First-principles data

NH4B11O16(OH)2 in C2/c | r²SCAN+rVV10 | calculated electronic band gap: 6.39 eV